Calculated properties

Task: estimate the r²SCAN+rVV10 result for Tl2Pt3Se2S2 (P2/m).
Answer: modulus of rigidity (G) 18.5 GPa and Young's modulus E 50.7 GPa

Q: What does r2SCAN meta-GGA give for orthorhombic TiBeP (Pnma)?
A: The modulus of rigidity (G) is 51 GPa and the Young's modulus E is 136 GPa.

Q: What does r2SCAN meta-GGA give for SrPtSn (Pnma)?
A: The modulus of rigidity (G) is 30 GPa and the Young's modulus E is 80 GPa.

Q: What does DFT (PBE) give for YCuAl (P-62m)?
A: The modulus of rigidity (G) is 41 GPa and the Young's modulus E is 106 GPa.